{"formula": "reaction MoH2Cp2* + H* → MoH2(Cp)* + CpH* on Si-terminated hexagonal MoSi2(10-11)", "xc": "rev-vdW-DF2", "remark": "this method missed its lab check; DFT didn't follow the whole path", "activation barrier from the separately adsorbed reactants [eV]": 1.28}
{"formula": "wurtzite AlN doped with Sc (33.3% of all cation sites), with the dopants restricted to alternating c-planes", "case": "zero stress, Al32Sc16N48 supercell, homogeneous polarization switching via the layered hexagonal phase", "xc": "DFT-PBEsol", "spontaneous polarization (half the charge switched along c) [μC/cm²]": 113.2}
{"formula": "model of the native oxide film on cobalt, wurtzite CoO(0001) with bridging OH at a surface density of 5.7 nm⁻²", "case": "reaction [C4H9S]* + HfCl4 → Cl* + [C4H9S]HfCl3 at a full inhibitor layer of butanethiol (bound by BuSH + OH* → C4H9S* + H2O; 5.7 per nm²), A = 1.40 nm², P = 10 Pa", "xc": "transition-state theory on rev-vdW-DF2//r2SCAN+rVV10", "remark": "not checked against measurements; from a constrained structure, not a true saddle; this method nearly closes the oxide's gap; with estimated vibrations", "Arrhenius activation energy of the reaction from the adsorbed state (250 °C) [eV]": 3.38, "log10 of the rate constant of the reaction from the adsorbed state in s⁻¹ (250 °C)": -20.9, "log10 of the reaction probability per collision (250 °C)": -35.8}
{"formula": "first transition state in the aqueous cleavage of the Si-N bond of SiCl(OH)2-NHSiH3 (a cluster model of nitride with leftover Cl) by F⁻", "case": "3 further explicit waters, etchant at 1 mol/L, associative path; at this point: Si-F forms", "xc": "B3LYP-D4/C-PCM", "Si-N distance (bond to the leaving group) [Å]": 1.706, "magnitude of the imaginary frequency [cm-1]": 124, "Si-F distance (forming bond) [Å]": 2.388, "angle between the forming bond and the bond to the leaving group [degrees]": 78}
{"formula": "InGaZnO4", "sg": "P2/m, No. 10", "case": "Mn_{Ga} defect, ordered cations, spin moment of 4 μB in the 0 charge state and 5 μB in the -1 charge state", "xc": "DFT-r2SCAN", "remark": "one charge would lose its carrier to a band; from an extrapolated curve; such values missed their lab check", "relaxation energy (charge -1, from the geometry of charge 0) [eV]": 0.91, "Huang Rhys factor (charge -1, from the geometry of charge 0)": 23}
{"formula": "zinc-blende GeSi", "sg": "F-43m", "case": "interstitial Ta", "xc": "DFT-HSE06", "distance from the Ta atom to its nearest neighbour, Si (charge +2) [Å]": 2.44, "distance from the Ta atom to its nearest neighbour, Si (charge +1) [Å]": 2.43, "distance from the Ta atom to its nearest neighbour, Si (charge 0) [Å]": 2.42, "distance from the Ta atom to its nearest neighbour, Si (charge -1) [Å]": 2.43}
{"formula": "polar o-phase of ZrO2 (Pca2₁)", "case": "(011)-oriented film, ε = +3% (biaxial), monodomain, x1 along the long cell axis, x3 along P referenced to fluorite", "xc": "DFT-r2SCAN", "remark": "not checked against measurements", "elastic constant C11 [GPa]": 128, "elastic constant C22 [GPa]": 331, "elastic constant C33 [GPa]": 336, "elastic constant C23 [GPa]": 96, "elastic constant C13 [GPa]": 13, "elastic constant C12 [GPa]": 41}
{"formula": "diamond cubic Si", "sg": "Fd-3m", "case": "B on Si's site next to Ga on Si's site, charge -1, spin 1/2, about C3v symmetry", "xc": "DD-PBE0 on HSE06 geometries", "remark": "probably depends on the cell's size", "net spin on all the B atoms [electrons]": 0.18, "net spin on all the Ga atoms [electrons]": 0.08, "net spin on all the Si atoms [electrons]": 0.74}